Calculations on Sn$_{2}$VMo$_{2}$Se$_{10}$ (P$\bar{3}$m1, #164) with rVV10 yield an a of 3.654 Å, a lattice constant c of 30.53 Å, a D$_{calc}$ of 5.975 g/cm3 and a ⟨d$_{NN}$⟩ of 2.649 Å. With hybrid DFT (HSE06), we obtain for ordered Mg$_{0.8}$Zn$_{0.2}$Se$_{0.2}$Te$_{0.8}$ (Cm, #8) (+0.75% (001) biaxial strain) (remark: doubtful) a harmonic mean of the directional hole effective masses of 0.420 m_0.